Simulation summary

At the PBEsol level, Ge substituting for As in In4AlP3As2 (Cm) (1 in 6) (remark: doubtful) shows a substitution energy E_sub of 1.36 eV. At the r2SCAN level, the Ti_Sn defect in La4SnSe3 (I4/mmm, tetragonal) (1 in 4) (remark: doubtful: the run may have ended in a false, metastable or unconverged electronic or spin state) shows a substitution energy E_sub of 4.37 eV. According to HSE06, the S_P defect in YPt3P (Pm, monoclinic) (1 in 6) has a substitution energy E_sub of 1.46 eV. According to HSE06, the Sc_Pt defect (site 2 of 2) in D022 VPt3 (1 in 27) (remark: doubtful: it includes the strain energy of another functional's geometry) has a substitution energy E_sub of -2.07 eV. According to MACE-MPA-0 (machine-learned potential), the Al_Sn defect in Pt2SnSi2 (P63/mmc, hexagonal) (1 in 8) has a substitution energy E_sub of -0.51 eV. According to r2SCAN, the Ga_Sn defect in Pd2AuSnSb (P3m1, trigonal) (1 in 6) has a substitution energy E_sub of -0.47 eV. According to PET-OMat-S (machine-learned potential), Sn substituting for P in BaAu2P4 (Fddd) (1 in 16) has a substitution energy E_sub of 0.88 eV. At the WC level, the Zn_Al defect (site 2 of 2) in BaAl4O7 (C2/c, monoclinic) (1 in 8) (remark: doubtful: it includes the strain energy of another functional's geometry) shows a substitution energy E_sub of 6.13 eV.